DD-PBE0 on HSE06 geometries run on baddeleyite (zirconium oxide), chlorine at the oxygen position next to an oxygen vacancy, charge -2, spin 1/2, on the O site with 4 Zr at a mean 2.21 Å and the O site with 3 Zr at a mean 2.09 Å, about C1 symmetry, nucleus: Zr with 5 O at 2.13 to 2.45 Å and 1 Cl at 2.41 Å, 3.19 Å from the atom with the most spin (remark: hardly checked against measurements for such a metal; the orbital term is left out, and may be large; the isotropic part lacks core polarization) finished: ⁹¹Zr dipolar hyperfine term T (A∥ = a_iso + 2T) = 5.80 MHz
a collision-limit estimate on ωB97M-V//PBE0-D3(BJ) run on gas-phase reaction WCl4(NH2)2 → WCl3(NH2)2 + Cl (remark: not checked against measurements) finished: log₁₀ of the upper-bound high-pressure-limit rate coefficient in s⁻¹ at 200 °C = -3.0, log₁₀ of the upper-bound high-pressure-limit rate coefficient in s⁻¹ at 300 °C = 0.6, log₁₀ of the upper-bound high-pressure-limit rate coefficient in s⁻¹ at 400 °C = 3.1
transition-state theory on r2SCAN+rVV10 run on amorphous Si3N4 with surface densities of 4.3 NH2 and 4.3 NH per nm², reaction Mo(CO)6 → MoC6O6(NH2)* (in which the surface's Si-N bond parts, with what it took from the surface in brackets) at a full inhibitor layer of CF3COOH (bound by CF3COOH + NH2* → C2O2F3* + NH3; 3.4 per nm²), less one molecule per cell,, surface cell area 1.16 nm², p = 10 Pa (remark: not checked against measurements; its edge-sharing tetrahedra may be unusually reactive; one patch of a glass that a learned potential made; the slab has a lower form; with estimated vibrations) finished: log10 of the prefactor of the reaction from the adsorbed state in s⁻¹ at 250 °C = 12.2, log10 of the rate constant from the adsorbed state in s⁻¹ at 250 °C = -7.9
transition-state theory with Eckart tunneling on ωB97M-V//ωB97X-D3(BJ) run on gas-phase reaction Hf(CH3)2Cp2 + cyclo[NHSiH2NHSiH2] → Hf(cyclo[NSiH2NHSiH2])(CH3)2Cp + CpH, second reactant: a molecular model of a silazane ring of two Si; surface modeled: silicon nitride (remark: not checked against measurements; a structure keeps a stray imaginary mode) finished: log10 of the bimolecular rate constant in cm³/(molecule·s) at 100 °C (high-pressure limit) = -32.7, log10 of the bimolecular rate constant in cm³/(molecule·s) at 200 °C (high-pressure limit) = -29.1, log10 of the bimolecular rate constant in cm³/(molecule·s) at 300 °C (high-pressure limit) = -26.7, log10 of the bimolecular rate constant in cm³/(molecule·s) at 400 °C (high-pressure limit) = -25.0
r2SCAN+rVV10 run on otherwise passivated Si(110):H surface, reaction F* + H* → HF(g) (recombinative desorption) at two bonded surface atoms (Si-F and Ge-H), A_cell = 1.25 nm² finished: μz(TS) − μz(initial surface) per cell with z pointing out of the surface = 0.08 e Å, q_Hirshfeld(reacting Ge) at the TS = -0.09 e, q_Hirshfeld(reacting Si) at the TS = 0.13 e, q_Hirshfeld(reacting F) at the TS = -0.09 e, q_Hirshfeld(reacting H) at the TS = 0.10 e, outward dipole moment change Δμ per cell after the reaction step, relative to the surface before it, excluding any gas-phase product = 0.04 e Å
HISS run on F_i defect in amorphous In-Ga-Zn oxide, cation ratio In:Ga:Zn = 2:2:1, fluoride bridging three In atoms when the charge is -1, In–F bonds 2.16 Å, 2.19 Å and 2.62 Å long, EF at the conduction band bottom, F chemical potential taken from ½F2 (remark: a learned potential made the glass; not checked against measurements; one site in one model) finished: E_form, charge state -1 = -4.29 eV
HSE06-D3(BJ)//r2SCAN+rVV10 run on F-covered bixbyite In2O3(111) with 3.4 F atoms per nm², reaction InI2* + F* → In vacancy + InFI2(g) at a top In atom (originally bonded to 3 O and 3 F), 1.78 nm² slab cell (remark: not checked against measurements; a state may be metastable) finished: energy change on desorption of the etch product = 5.66 eV
PBE0-D3(BJ)//ωB97X-D3(BJ) run on gas-phase dissociation Te(iPr)Cl → Te(iPr) + Cl (remark: not checked against measurements; a structure keeps a stray imaginary mode) finished: bond dissociation energy at 0 K = 2.71 eV
transition-state theory on rev-vdW-DF2//r2SCAN+rVV10 run on Mo native oxide, modeled as a-MoO3 with 4.1 OH/nm², reaction [C4H9S]* + MoO2Cl2 → Cl* + [C4H9S]MoO2Cl at a full inhibitor layer of butanethiol (bound by BuSH + OH* → C4H9S* + H2O; 4.1 per nm²), surface cell area 1.46 nm², p = 10 Pa (remark: not checked against measurements; no saddle was found; one patch of a glass that a learned potential made; the products lie above the transition state; with estimated vibrations) finished: log10(r_net / s⁻¹) per site at 250 °C, competing reactions neglected = -8.4, log10(r_net / s⁻¹) per site at 400 °C, competing reactions neglected = -5.2, log10(r_net / s⁻¹) per site at 550 °C, competing reactions neglected = -3.3
TASK run on D022 Al3Nb in I4/mmm, D022 structure (remark: not checked against measurements) finished: ρλ along the a axis at constant λ = 89.1 ×10⁻¹⁶ Ω m², resistivity–mean free path product for transport along c, constant-λ approximation = 69.2 ×10⁻¹⁶ Ω m², directionally averaged resistivity–mean free path product, constant-λ approximation = 81.3 ×10⁻¹⁶ Ω m²
rev-vdW-DF2 run on F in place of one Si atom in the top plane of the Si/Ti-terminated Ti5Si3(0001) surface, F relaxes off the site (remark: metastable, as the impurity lies over 1 eV lower away from the site) finished: height h of F above the top atoms of the bare surface = 0.72 Å, displacement Δr of F from its nominal lattice site = 1.25 Å, F–Ti NN distance = 1.96 Å, Bader charge on F = -0.78 e, maximal displacement magnitude among host atoms = 0.56 Å
ωB97M-V//PBE0-D3(BJ) run on gas-phase reaction Mo(OiPr)6 → MoH(OiPr)5 + Me2CO (remark: not checked against measurements) finished: enthalpy of activation at 298 K (one step) = 167.7 kJ mol⁻¹, single-step Gibbs free energy barrier at 298 K and 1 bar = 172 kJ mol⁻¹, single-step Gibbs free energy barrier at 500 K and 1 bar = 174 kJ mol⁻¹, single-step Gibbs free energy barrier at 700 K and 1 bar = 175 kJ mol⁻¹
LAK on r2SCAN geometries run on amorphous InGaZnO4 of low density (4.75 g/cm³), O atom (bonded to 2 In, 1 Ga and 1 Zn at 2.02 to 2.30 Å), defect-free, quenched sample 6 (remark: such values missed their lab check; a learned potential made the glass; the sign means little, as η is near 1) finished: ¹⁷O quadrupolar coupling constant C_Q = 2.35 MHz
r²SCAN run on extra cobalt atom in amorphous hydrogenated silicon carbide (a-SiC:H) with H content of 42%, q = -1, midgap Fermi level, mean over the most stable site in each supercell (remark: not checked against measurements; the glass is a bond-switching model; the glass settled further in some cells) finished: formation energy with μ_Co = E(bulk Co) = 1.68 eV, solution energy referenced to the isolated Co atom = -2.94 eV
scalar-relativistic PBE0 run on isolated system of one neutral molybdenum atom and one neutral tin atom, lowest state found, head-on (180° c.m. scattering), c.m. energies (remark: not checked against measurements) finished: apsis of the collision at 1000 eV = 0.702 Å, apsis of the collision at 3000 eV = 0.501 Å
HSE06 ΔSCF on r2SCAN+rVV10 geometries run on OH-terminated α-cristobalite SiO2(101) bearing 4.9 single Si–OH groups per square nanometer, C atom (in C12H29HfO4; bonded to H, O and 2 C; C-O 1.43 Å, C-C 1.52 Å; one of 3 alike) of reacted Hf(OiPr)4 (turned into C12H29HfO4 (with H from the slab, on O)), 0.61 nm⁻² coverage (remark: not checked against measurements; other products may be lower) finished: core-level C 1s binding-energy shift (relative to C bonded to H, O and 2 C in gaseous Hf(OiPr)4) = -0.37 eV
CCSD(T)//PBE0-D3(BJ) run on the gas-phase reaction NH2CH2CH2NH2 → CH2CHNH2 + NH3 (remark: the same calculation in ωB97M-V missed its lab check on main-group barriers) finished: activation enthalpy at 298 K (one step) = 301.3 kJ mol⁻¹
PBE0-D3(BJ) run on gaseous Nb(NtBu)H(NEt2)2 finished: electric dipole moment = 2.55 D, E_HOMO = -6.25 eV, calculated energy difference between the LUMO and the HOMO = 5.73 eV, zero-point energy (ZPE) = 1077.9 kJ mol⁻¹, standard molar entropy at 298 K = 657 J/(mol K), ω of the strongest IR band (harmonic) = 1315 cm⁻¹
r²SCAN run on GaAs (gallium monoarsenide) in F-43m, tensile loading in the [100] direction, uniaxial stress state finished: d(Ga–As) of the most stretched bond at tensile strain ε = 27.5% = 2.631 Å, d(Ga–As) of the most stretched bond at tensile strain ε = 30% = 2.649 Å, d(Ga–As) of the most stretched bond at tensile strain ε = 32.5% = 2.667 Å, d(Ga–As) of the most stretched bond at tensile strain ε = 35% = 2.683 Å
GGA-PBEsol run on hydroxylated (0001) surface of α-Al2O3 at a bridging OH coverage of 15.3 nm⁻², band of the bend of OH bonded to two Al and Mo (the 2nd highest in wavenumber of 4 such; one mode per cell) at the reacting site after the step O-H* + MoOCl4 → O-MoOCl3* + HCl, 1.4 nm² per periodic cell (remark: not checked against measurements; the product may have lower forms) finished: absolute IR intensity A per cell (E-field perpendicular to the surface) = 51 km/mol
HISS run on Si dangling bond (two O neighbors and one Si neighbor) near the interface between SiO2 and Si0.75Ge0.25(110) pseudomorphically strained to Si, 1.4 Å into the amorphous SiO2 from interface 1, total charge -1, reaction: Si-H + H in a bond of the channel → bare Si + H2 (remark: one path at one site in one model; the bonds that change differ from those named; the products have a lower arrangement; the same calculation in HSE06 missed its lab check) finished: energy of the final state relative to the neutral dangling bond alone, H2 in the gas and an electron at the conduction edge of Si0.75Ge0.25 = 0.92 eV
ωB97M-V//r2SCAN+rVV10 run on β-phase ZrF4(100) with a single added ZrF4 unit, reaction Zr* + F* + Zn(C2H5)2(g) → Zr(C2H5)* + ZnF(C2H5)(g) at the added Zr atom (originally bonded to 6 F), 1.54 nm² slab cell (remark: not checked against measurements) finished: reaction energy of the ligand's uptake = 0.82 eV
GGA-PBEsol run on otherwise H-covered Si(110), band of the bend of SiH bonded to three Si (4 modes per cell) at the reacting site before the step Cl* + H* → HCl(g) (at two bonded surface atoms (Ge-Cl and Ge-H)), 1.3 nm² cell finished: intensity-weighted band center in the harmonic approximation = 585 cm⁻¹
RPBE + transition-state theory with r2SCAN vibrations run on RuSi (ruthenium monosilicide) in Pm-3m, silicon vacancy (remark: the same calculation in r2SCAN missed its lab check on diffusion in compounds) finished: log10 of the defect diffusion coefficient in cm²/s at 300 °C = -16.9